Compound; experiment; Theory; Remark; Electron injection barrier [eV]; Hole injection barrier [eV]
hafnium/gallium phosphide (110); -; r2SCAN with HSE06 band edges; "this method failed a lab check: a barrier's change between two contacts on one III–V crystal; this method failed a lab check: a barrier's change between two nitrides or other such compounds on Si or Ge"; 1.09; 1.14
P6/mmm LaGa2 (10-12)/Fd-3m carbon (111) interface, coincidence cell 3; -; r2SCAN+rVV10 with HSE06 band edges; this method failed a lab check: a barrier's change between two metals on one substrate; 3.98; 1.32
Im-3m tungsten (110)/P2_1/c arsenic trisulfide (010) interface; -; r2SCAN+rVV10 with HSE06 band edges; this method failed a lab check: a barrier's change between two metals on one substrate; 1.74; 0.964
R-3m PdCoO2(0001) on Ia-3 In2O3(100), fit 2; -; r2SCAN+rVV10 with HSE06 band edges; this method failed a lab check: a barrier's change between two metals on one substrate; -0.0224; 2.63
P6_3/m Nb3Se4 (10-10)/P4_2/mnm magnesium antimonate (001) interface; -; r2SCAN+rVV10 with HSE06 band edges; this method failed a lab check: a barrier's change between two metals on one substrate; 0.612; 2.66
I4/mcm dihafnium silicide (001)/Fm-3m sodium iodide (100) interface; -; r2SCAN+rVV10 with HSE06 band edges; this method failed a lab check: a barrier's change between two metals on one substrate; 0.490; 3.98
Pm-3m YPd3 (100)/Pm-3m barium zirconate (100) interface; -; r2SCAN+rVV10 with HSE06 band edges; this method failed a lab check: a barrier's change between two metals on one substrate; 0.710; 3.97
erbium arsenide/gallium arsenide (100); ErAs on GaAs: Schottky barrier for electrons = 0.84 eV (n-type); r2SCAN with HSE06 band edges; "this method failed a lab check: a barrier's change between two contacts on one III–V crystal; this method failed a lab check: a barrier's change between two nitrides or other such compounds on Si or Ge; 4f levels left out"; 1.05; 0.176